La₂Rh₃Ge in P6₃/mmc was studied in MACE-MPA-0 (machine-learned potential) (remark: without LO-TO splitting), where its top zone-centre optical mode equals 203 cm^-1.
Ir₂CoNi in I4̄m2 was studied in PBEsol (remark: without LO-TO splitting), where its top zone-centre optical mode equals 257 cm^-1.
Rh3Cu in P-6m2 was studied in PET-MAD-S 1.6 (machine-learned potential) (remark: without LO-TO splitting), where its top zone-centre optical mode equals 246 cm^-1.
Rb₂MgCl₂Br₂ in I4/mmm was studied in PET-MAD-S 1.6 (machine-learned potential) (remark: without LO-TO splitting), where its top zone-centre optical mode equals 252 cm^-1.
Within MACE-MPA-0 (machine-learned potential), MgNbOsGa in F4̄3m (remark: without LO-TO splitting) is found to have a top zone-centre optical mode of 339 cm^-1.
Within PBEsol, Ti4Ru5Si in P4/mmm (remark: without LO-TO splitting) is found to have a top zone-centre optical mode of 411 cm^-1.
LaAgZn₂ in Pnma was studied in PET-OMAD-S (machine-learned potential) (remark: without LO-TO splitting), where its top zone-centre optical mode equals 199 cm^-1.
VSnO4 in I41md was studied in PET-OMat-S (machine-learned potential) (remark: without LO-TO splitting), where its top zone-centre optical mode equals 730 cm^-1.